* Ho2MgTe4 (Fd-3m): r2SCAN meta-GGA bulk modulus K 44 GPa